Calculated properties

4H-SiC with a nitrided SiO₂ dielectric on its polar faces, O vacancy with added H (charge +1; 0.8 Å into the amorphous SiO2 from the interface at the Si face (0001) of 4H-SiC; nearest its centre are H at 0.1 Å, Si at 1.7 Å and Si at 1.7 Å) in a stack by PBEsol on HSE06 geometries (remark: atoms' shifts narrowly missed their lab check; one small model of the interface; a lower structure may be missing) -> defect-induced Si 2p BE shift without final-state effects (one atom 1.7 Å from the defect center, lower signed value of the 2 site types there) 1.04 eV, initial-state Si 2p BE shift due to the defect for the atom with the higher of 2 distinct values 1.7 Å from its center 1.20 eV, defect-induced O 1s core-level binding energy shift (initial-state approximation, mean of 2 atoms at 2.5 Å from the defect centre) 1.08 eV, initial-state N 1s XPS shift produced by the defect at a single atomic site 2.7 Å from its center 0.99 eV, defect-induced C 1s core-level binding energy shift (initial-state approximation, mean of 2 atoms at 2.8 Å from the defect centre) 0.79 eV, initial-state C 1s XPS shift produced by the defect at a single atomic site 2.9 Å from its center 0.77 eV